First-principles data

The (11-20) surface of BaCdOS (space group P63mc) (8.3 Å film) was studied in r2SCAN+D3(BJ), where its electron affinity (EA) equals 2.19 eV. Within HISS+SOC, a sheet of SiTe (space group Cmc21) (2 layers) is found to have an electron affinity (EA) of 3.71 eV. ordered Mg0.2Cd0.2Hg0.6Te (010) (space group #44) (4.6 Å slab) was studied in HSE06, where its electron affinity (EA) equals 3.50 eV. As measured, In2O3 (Ia-3) has an electron affinity of 4.5 eV. corundum-type In2O3 (0001) (space group #167) (4.9 Å slab) was studied in LAK, where its electron affinity (EA) equals 3.99 eV. Within N12, YAlCO (11-20) (space group #166) (6.9 Å slab) is found to have an electron affinity (EA) of 1.81 eV. Within rVV10, a two-dimensional crystal of HgI2 (space group #141) (2 layers thick) is found to have an electron affinity (EA) of 4.96 eV. A two-dimensional crystal of UO2Br (space group #63) (2 layers thick) was studied in r2SCAN+D3(BJ), where its electron affinity (EA) equals 5.73 eV. PrAlH6 (11-20) (space group #166) (6.3 Å slab) was studied in HSE03, where its electron affinity (EA) equals 2.96 eV. Within HSE06, the (001) surface of CaFeGe2O6 (space group C2/c) (10.4 Å film) (remark: doubtful: this k-mesh is coarse for a metal) is found to have an electron affinity (EA) of 2.63 eV. BaOsF6 (11-20) (space group #148) (7.5 Å slab) was studied in PBEsol, where its electron affinity (EA) equals 5.12 eV. A two-dimensional crystal of Mg2VI6 (space group #12) (2 layers thick) was studied in HSE12, where its electron affinity (EA) equals 2.41 eV. Within r2SCAN+rVV10, ScVO4 (010) (space group #13) (10.4 Å slab) is found to have an electron affinity (EA) of 5.39 eV. Within SG4, a two-dimensional crystal of Si2Se is found to have an electron affinity (EA) of 4.53 eV. BaGaSbF (100) (space group #129) (9.6 Å slab) was studied in r2SCAN, where its electron affinity (EA) equals 3.07 eV. The (100) surface of LiAgMoO4 (space group I-4) (5.0 Å film) was studied in r2SCAN+rVV10, where its electron affinity (EA) equals 3.69 eV. A two-dimensional crystal of CrS2 (space group #160) (3 layers thick) was studied in HISS (remark: doubtful), where its electron affinity (EA) equals 5.44 eV. Within HSE06, YZnAsO (11-20) (space group #166) (7.8 Å slab) is found to have an electron affinity (EA) of 2.62 eV. CsInBr2 (001) (space group #15) (10.0 Å slab) was studied in mTASK, where its electron affinity (EA) equals 0.34 eV. A sheet of SbAsO3 (space group P21/c) (2 layers) was studied in rVV10, where its electron affinity (EA) equals 2.54 eV. Within LDA, CdSiN2 (010) (space group #33) (10.0 Å slab) is found to have an electron affinity (EA) of 4.43 eV. Within HLE16, ordered Rb0.5K1.5NaAs (11-20) (space group #156) (13.3 Å slab) is found to have an electron affinity (EA) of 2.19 eV. Within LDA, K2PbSn2Se4 (010) (space group #12) (8.3 Å slab) is found to have an electron affinity (EA) of 2.65 eV. The (11-20) surface of CaHgSn (space group P63mc) (9.6 Å film) was studied in HSE06, where its electron affinity (EA) equals 3.34 eV. Within LDA, the (010) surface of RbCl2F (space group Cm) (4.6 Å film) is found to have an electron affinity (EA) of 3.80 eV.